Simulation summary

Task: estimate the r2SCAN-D4/SMD//B3LYP-D4 result for Si–O bond cleavage in Si(OH)3-OGe(OH)3 (a cluster model of SiGe oxide) by H3PO4 and H3O⁺ in aqueous solution (3 additional explicit water molecules, 1 M preassociated etchant, associative pathway) (remark: this method missed its lab check; in ωB97M-V/SMD it lies below a neighboring minimum, so is no barrier from that side).
Answer: Gibbs energy of the first transition state relative to the separated reactants (Si-O forms, 25 °C) 43.8 kJ/mol and Gibbs energy of the third transition state relative to the separated reactants (Si-O breaks, 25 °C) 56.2 kJ/mol

Q: What does r2SCAN-D4/SMD//B3LYP-D4 give for the aqueous cleavage of the Ge-O bond of GeF3-OSi(OH)3 (a cluster model of a silicate of Ge) by HF (3 further explicit waters, etchant at 1 mol/L, associative path) (remark: this method missed its lab check; no saddle was found, so a constrained structure stands in for it)?
A: The Gibbs energy of the first transition state relative to the separated reactants (Ge-O forms, 25 °C) is 14.6 kJ/mol.

Task: estimate the r2SCAN-D4/SMD//B3LYP-D4 result for the aqueous cleavage of the Si-Sb bond of SiF3-SbH2 (a cluster model of antimony-doped silicon) by F⁻ (3 further explicit waters, etchant at 1 mol/L, associative path) (remark: this method missed its lab check; no saddle was found, so a constrained structure stands in for it).
Answer: Gibbs energy of the first transition state relative to the separated reactants (Si-F forms, 25 °C) 32.1 kJ/mol

Q: What does PBE0-D3(BJ)/SMD//B3LYP-D4 give for the aqueous cleavage of the Si-O bond of Si(CH3)(OH)2-OSiH3 (a cluster model of a low-k organosilicate) by water (helped by acetic acid) (associative pathway, 3 additional explicit waters, etchant concentration 1 mol/L) (remark: this method missed its lab check; in ωB97M-V/SMD it lies below a neighboring minimum, so is no barrier from that side)?
A: The Gibbs energy of the first transition state relative to the separated reactants (Si-O forms, 25 °C) is 71.8 kJ/mol.

Task: estimate the LC-ωPBE-D3(BJ)/SMD//B3LYP-D4 result for the aqueous cleavage of the Si-Si bond of SiH(OSiH3)(SiH3)-SiH3 (a cluster model of silicon's native oxide) by OH⁻ with N(CH3)4⁺ (3 additional explicit water molecules, 1 M preassociated etchant, associative pathway) (remark: this method missed its lab check; in ωB97M-V/SMD it lies below a neighboring minimum, so is no barrier from that side).
Answer: Gibbs energy of the first transition state relative to the separated reactants (Si-O forms and H transfer, 25 °C) 27.5 kJ/mol and Gibbs energy of the third transition state relative to the separated reactants (H transfer, 25 °C) 7.5 kJ/mol

Task: estimate the ωB97M-V/SMD//B3LYP-D4 result for the aqueous cleavage of the Si-O bond of Si-OH at a corner of the cube Si8O12, whose other corners bear H (a cluster model of SiO2) by HF (3 further explicit waters, etchant at 1 mol/L, associative path) (remark: this method missed its lab check).
Answer: Gibbs energy of the first transition state relative to the separated reactants (Si-F forms and 2 H transfers, 25 °C) 59.2 kJ/mol, Gibbs energy of the first intermediate relative to the separated reactants (adduct, 25 °C) 56.7 kJ/mol, Gibbs energy of the second transition state relative to the separated reactants (2 H transfers, 25 °C) 61.5 kJ/mol, Gibbs energy of the second intermediate relative to the separated reactants (adduct, 25 °C) 45.2 kJ/mol and Gibbs energy of the product complex relative to the separated reactants (25 °C) 19.2 kJ/mol

Task: estimate the LC-ωPBE-D3(BJ)/SMD//B3LYP-D4 result for Ge–Ge scission by HF in aqueous media (germanium modeled as the Ge(GeH3)(OH)2–GeH3 cluster) (associative pathway, 4 additional explicit waters, etchant concentration 1 mol/L) (remark: this method missed its lab check; in ωB97M-V/SMD it lies below a neighboring minimum, so is no barrier from that side).
Answer: Gibbs energy of the first transition state relative to the separated reactants (Ge-F forms and 2 H transfers, 25 °C) 50.1 kJ/mol and Gibbs energy of the third transition state relative to the separated reactants (H transfer, 25 °C) 128.9 kJ/mol

Q: What does ωB97M-V/SMD//B3LYP-D4 give for the aqueous cleavage of the Si-O bond of SiF3-OSi(OH)3 (a cluster model of SiO2) by H3PO4 (6 further explicit waters, etchant at 1 mol/L, associative path) (remark: this method missed its lab check; no saddle was found, so a constrained structure stands in for it)?
A: The Gibbs energy of the first transition state relative to the separated reactants (Si-O forms, 25 °C) is 28.3 kJ/mol.

Task: estimate the PBE0-D3(BJ)/SMD//B3LYP-D4 result for aqueous-phase rupture of the Si–O linkage by H2O in tin silicate modeled as the cluster Si(OH)3-OSn(OH)3 (associative mechanism, in pure water, 3 extra water molecules treated explicitly) (remark: this method missed its lab check; in ωB97M-V/SMD it lies below a neighboring minimum, so is no barrier from that side; includes the metal's uptake of water; the metal may hold too few waters; forms with a further bridge, which can be much lower, were left out).
Answer: Gibbs energy of the first transition state relative to the separated reactants (Si-O forms, 25 °C) 32.0 kJ/mol

Task: estimate the ωB97M-V/SMD//B3LYP-D4 result for the wet-etch reaction in which aqueous F⁻ breaks the Si-Si bond of silicon modeled as a SiF3-SiH2SiH3 cluster (associative pathway, 3 additional explicit waters, etchant concentration 1 mol/L) (remark: this method missed its lab check; no saddle was found, so a constrained structure stands in for it).
Answer: Gibbs energy of the first transition state relative to the separated reactants (Si-F forms, 25 °C) 23.3 kJ/mol

Task: estimate the PBE0-D3(BJ)/SMD//B3LYP-D4 result for ClO⁻-mediated Si–H bond oxidation of the Si model cluster Si(SiH3)F2–H in water (stepwise oxidation mechanism, 3 additional explicit waters, etchant concentration 1 mol/L) (remark: this method missed its lab check; no saddle was found, so a constrained structure stands in for it).
Answer: Gibbs energy of the first transition state relative to the separated reactants (Si-O forms, 25 °C) 39.5 kJ/mol

Q: What does r2SCAN-D4/SMD//B3LYP-D4 give for the aqueous oxidation of the Ge-Ge bond of Ge(GeH3)2(OH)-GeH3 (a cluster model of germanium) by H2O2 with F⁻ (3 further explicit waters, etchant at 1 mol/L, its parts already together, multistep oxidation) (remark: this method missed its lab check; in ωB97M-V/SMD it lies below a neighboring minimum, so is no barrier from that side)?
A: The Gibbs energy of the first transition state relative to the separated reactants (Ge-O forms and 2 H transfers, 25 °C) is 57.2 kJ/mol.

Q: What does ωB97M-V/C-PCM//B3LYP-D4 give for cleavage of Si(SiH3)2F-H at the Si-H bond by OH⁻ in the presence of N(CH3)4⁺ in aqueous solution, as a model of silicon (3 additional explicit water molecules, 1 M preassociated etchant, associative pathway) (remark: this method missed its lab check; no saddle was found, so a constrained structure stands in for it)?
A: The Gibbs energy of the first transition state relative to the separated reactants (Si-O forms and H transfer, 25 °C) is 27.4 kJ/mol.

Q: What does DLPNO-CCSD(T)/CBS//B3LYP-D4 plus ωB97M-V/SMD solvation give for the wet-etch reaction in which aqueous F⁻ breaks the Si-Si bond of silicon modeled as a SiF3-SiH2F cluster (associative pathway, 3 additional explicit waters, etchant concentration 1 mol/L) (remark: this method missed its lab check; no saddle was found, so a constrained structure stands in for it)?
A: The Gibbs energy of the first transition state relative to the separated reactants (Si-F forms, 25 °C) is 38.8 kJ/mol and the Gibbs energy of the third transition state relative to the separated reactants (Si-Si breaks, 25 °C) is 54.5 kJ/mol.

Task: estimate the ωB97M-V/C-PCM//B3LYP-D4 result for OH⁻-induced Si–Si cleavage of Si(SiH3)F2-SiH3 in water (cluster model for Si) (1 extra explicit H2O, 1 M etchant, associative mechanism) (remark: this method missed its lab check; no saddle was found, so a constrained structure stands in for it; in ωB97M-V/SMD it lies below a neighboring minimum, so is no barrier from that side; with so few waters the separated reactants lie too high, so the etchant seems too reactive).
Answer: Gibbs energy of the first transition state relative to the separated reactants (Si-O forms and H transfer, 25 °C) 27.3 kJ/mol

Task: estimate the r2SCAN-D4/SMD//B3LYP-D4 result for the aqueous cleavage of the Si-O bond of Si(GeH3)3-OH (a cluster model of SiGe) by HF (3 further explicit waters, etchant at 1 mol/L, associative path) (remark: this method missed its lab check; in ωB97M-V/SMD it lies below a neighboring minimum, so is no barrier from that side).
Answer: Gibbs energy of the first transition state relative to the separated reactants (Si-F forms and 2 H transfers, 25 °C) 48.7 kJ/mol

Q: What does ωB97M-V/SMD//B3LYP-D4 give for the aqueous oxidation of the Si-C bond of SiF3-CH2SiH3 (a cluster model of SiC or SiCO) by HO2⁻ (3 further explicit waters, etchant at 1 mol/L, multistep oxidation) (remark: this method missed its lab check; no saddle was found, so a constrained structure stands in for it; in ωB97M-V/SMD it lies below a neighboring minimum, so is no barrier from that side)?
A: The Gibbs energy of the first transition state relative to the separated reactants (Si-O forms, 25 °C) is 20.9 kJ/mol.

Task: estimate the ωB97M-V/SMD//B3LYP-D4 result for H3PO4-induced Ge–O bond scission in GeF3-OSi(OH)3 (a cluster representing germanium silicate) in water (associative pathway, 3 additional explicit waters, etchant concentration 1 mol/L) (remark: this method missed its lab check; no saddle was found, so a constrained structure stands in for it).
Answer: Gibbs energy of the first transition state relative to the separated reactants (Ge-O forms, 25 °C) 13.9 kJ/mol

Q: What does r2SCAN-D4/SMD//B3LYP-D4 give for aqueous-phase Si–Si bond scission in the SiH2F-SiH3 cluster model of Si through acid hydrolysis by H3O⁺ (associative pathway, 3 additional explicit waters, etchant concentration 1 mol/L) (remark: this method missed its lab check; no saddle was found, so a constrained structure stands in for it; probably too high, as the hydronium must stay beside the bond)?
A: The Gibbs energy of the first transition state relative to the separated reactants (Si-O forms, 25 °C) is 54.6 kJ/mol.

Task: estimate the ωB97M-V/C-PCM//B3LYP-D4 result for the aqueous cleavage of the Si-O bond of SiH(CH3)2-OSiH3 (a cluster model of a silylated oxide or low-k film) by acid hydrolysis with H3O⁺ (associative pathway, 3 additional explicit waters, etchant concentration 1 mol/L) (remark: this method missed its lab check; in ωB97M-V/SMD it lies below a neighboring minimum, so is no barrier from that side; probably too high, as the hydronium must stay beside the bond).
Answer: Gibbs energy of the first transition state relative to the separated reactants (Si-O forms and 2 H transfers, 25 °C) 78.4 kJ/mol and Gibbs energy of the second transition state relative to the separated reactants (Si-O breaks, 25 °C) 64.3 kJ/mol

Task: estimate the ωB97M-V/SMD//B3LYP-D4 result for aqueous-phase oxidation of the Ge-Ge bond of Ge(GeH3)2(OH)-GeH3 (Ge cluster model) by H2O2 + NH3 (+3 explicit H2O, [preassociated etchant] = 1 M, stepwise oxidation) (remark: this method missed its lab check; in ωB97M-V/SMD it lies below a neighboring minimum, so is no barrier from that side).
Answer: Gibbs energy of the first transition state relative to the separated reactants (Ge-O forms and H transfer, 25 °C) 33.4 kJ/mol

Q: What does r2SCAN-D4/SMD//B3LYP-D4 give for the splitting of the Si–Si bond of the SiGe model cluster SiF3-Si(SiH3)2GeH3 in water with HF2⁻ as the etching species (associative pathway, 3 additional explicit waters, etchant concentration 1 mol/L) (remark: this method missed its lab check; no saddle was found, so a constrained structure stands in for it)?
A: The Gibbs energy of the first transition state relative to the separated reactants (Si-F forms, 25 °C) is 22.1 kJ/mol.

Q: What does LC-ωPBE-D3(BJ)/SMD//B3LYP-D4 give for the cleavage of the Si–N bond in the silicon nitride model cluster Si(NHSiH3)F2-NHSiH3 by aqueous OH⁻ in the presence of N(CH3)4⁺ (3 additional explicit water molecules, 1 M preassociated etchant, associative pathway) (remark: this method missed its lab check; in ωB97M-V/SMD it lies below a neighboring minimum, so is no barrier from that side; the vibrations don't confirm a saddle)?
A: The Gibbs energy of the first transition state relative to the separated reactants (Si-O forms and H transfer, 25 °C) is 27.7 kJ/mol.

Q: What does r2SCAN-D4/SMD//B3LYP-D4 give for the aqueous cleavage of the Si-N bond of Si(NH2)2F-N(SiH3)2 (a cluster model of silicon nitride) by H3PO4 with H3O⁺ (3 further explicit waters, etchant at 1 mol/L, its parts already together, associative path) (remark: this method missed its lab check; no saddle was found, so a constrained structure stands in for it)?
A: The Gibbs energy of the first transition state relative to the separated reactants (Si-O forms, 25 °C) is -1.5 kJ/mol and the Gibbs energy of the third transition state relative to the separated reactants (Si-O forms, 25 °C) is -53.1 kJ/mol.

Q: What does ωB97M-V/C-PCM//B3LYP-D4 give for aqueous-phase Ge–H bond breaking by the NH2O⁻ ion in GeH(GeH3)2-H (a molecular model of germanium) (associative pathway, 3 additional explicit waters, etchant concentration 1 mol/L) (remark: this method missed its lab check; no saddle was found, so a constrained structure stands in for it)?
A: The Gibbs energy of the first transition state relative to the separated reactants (Ge-O forms, 25 °C) is 62.1 kJ/mol.

Task: estimate the PBE0-D3(BJ)/SMD//B3LYP-D4 result for the cleavage of the Si–N bond in the silicon nitride model cluster Si(NH2)2F-NHSiH3 by aqueous HF2⁻ in the presence of NH4⁺ (3 additional explicit water molecules, 1 M preassociated etchant, associative pathway) (remark: this method missed its lab check; in ωB97M-V/SMD it lies below a neighboring minimum, so is no barrier from that side).
Answer: Gibbs energy of the first transition state relative to the separated reactants (Si-F forms, 25 °C) 25.7 kJ/mol

Q: What does ωB97M-V/C-PCM//B3LYP-D4 give for the aqueous oxidation of the Si-Si bond of SiH2(NH2)-SiH3 (a cluster model of silicon-rich nitride) by H2O2 (stepwise oxidation mechanism, 3 additional explicit waters, etchant concentration 1 mol/L) (remark: this method missed its lab check; no saddle was found, so a constrained structure stands in for it)?
A: The Gibbs energy of the first transition state relative to the separated reactants (Si-O forms, 25 °C) is 59.0 kJ/mol.

Q: What does ωB97M-V/C-PCM//B3LYP-D4 give for H3PO4-promoted Si–N hydrolysis of the silicon nitride model cluster Si(NH2)3-NH2 in water (associative pathway, 3 additional explicit waters, etchant concentration 1 mol/L) (remark: this method missed its lab check)?
A: The Gibbs energy of the first transition state relative to the separated reactants (Si-O forms, 25 °C) is 21.1 kJ/mol, the Gibbs energy of the first intermediate relative to the separated reactants (adduct, 25 °C) is 9.3 kJ/mol, the Gibbs energy of the second intermediate relative to the separated reactants (adduct, 25 °C) is -62.2 kJ/mol, the Gibbs energy of the third intermediate relative to the separated reactants (adduct, 25 °C) is -56.2 kJ/mol and the Gibbs energy of the third transition state relative to the separated reactants (H transfer, 25 °C) is -41.1 kJ/mol.

Q: What does PBE0-D3(BJ)/SMD//B3LYP-D4 give for HF2⁻-induced Si–Si cleavage of Si(SiH3)F2-SiH3 in water (cluster model for Si) (associative pathway, 4 additional explicit waters, etchant concentration 1 mol/L) (remark: this method missed its lab check; no saddle was found, so a constrained structure stands in for it)?
A: The Gibbs energy of the first transition state relative to the separated reactants (Si-F forms, 25 °C) is 36.9 kJ/mol.

Q: What does LC-ωPBE-D3(BJ)/SMD//B3LYP-D4 give for the aqueous cleavage of the Si-O bond of Si(OH)2-O in the ring Si(OH)2O(SiH2O)3 (a cluster model of SiO2) by HF (associative pathway, 3 additional explicit waters, etchant concentration 1 mol/L) (remark: this method missed its lab check)?
A: The Gibbs energy of the first transition state relative to the separated reactants (Si-F forms and 3 H transfers, 25 °C) is 60.0 kJ/mol, the Gibbs energy of the first intermediate relative to the separated reactants (adduct, 25 °C) is 19.7 kJ/mol, the Gibbs energy of the second intermediate relative to the separated reactants (adduct, 25 °C) is 41.4 kJ/mol, the Gibbs energy of the third transition state relative to the separated reactants (H transfer, 25 °C) is 42.9 kJ/mol and the Gibbs energy of the third intermediate relative to the separated reactants (adduct, 25 °C) is 45.8 kJ/mol.

Task: estimate the LC-ωPBE-D3(BJ)/SMD//B3LYP-D4 result for Si–O bond scission by water in the low-k SiOCH cluster model Si(CH3)(OH)2–OH under aqueous conditions (associative mechanism, in pure water, 3 extra water molecules treated explicitly) (remark: this method missed its lab check; in ωB97M-V/SMD it lies below a neighboring minimum, so is no barrier from that side).
Answer: Gibbs energy of the first transition state relative to the separated reactants (Si-O forms and 2 H transfers, 25 °C) 110.4 kJ/mol and Gibbs energy of the second transition state relative to the separated reactants (Si-O breaks and 2 H transfers, 25 °C) 110.0 kJ/mol

Q: What does r2SCAN-D4/SMD//B3LYP-D4 give for the aqueous scission of the niobium–oxygen bond in NbO(OH)2-ONbO(OH)2 (a molecular model for Nb2O5) by HF in the presence of H3O⁺ (extra explicit H2O: 3, etchant: 1 mol/L, preassociated, pathway: metal binds incoming ligand first) (remark: this method missed its lab check; includes the metal's uptake of water; the metal may hold too few waters; forms with a further bridge, which can be much lower, were left out)?
A: The Gibbs energy of the first transition state relative to the separated reactants (Nb-F forms and H transfer, 25 °C) is -26.1 kJ/mol, the Gibbs energy of the intermediate relative to the separated reactants (with the bond whole and a new group other than water on the metal, 25 °C) is -78.6 kJ/mol, the Gibbs energy of the second transition state relative to the separated reactants (Nb-O breaks, 25 °C) is -39.9 kJ/mol and the Gibbs energy of the product complex relative to the separated reactants (25 °C) is -64.4 kJ/mol.